compound & space group & system & theory & remark & classical capture barrier from the configuration-coordinate curves (electron capture at charge +3) [eV] & Marcus capture barrier (electron capture at charge +3) [eV] \\
\hline
monoclinic HfO2 & No. 14 & interstitial hafnium, overall spin moment 1 μB when the defect charge is +3, 0 μB when it is +2 & r2SCAN & such barriers missed their lab check, and real ones can be far lower & 0.31 & 0.17 \\